Calculated properties

[r2SCAN+rVV10] H adatom on clean Cu(111), surface coverage 1.14 /nm²: shortest interfacial H-Cu bond, adsorbate H to substrate Cu = 1.72 Å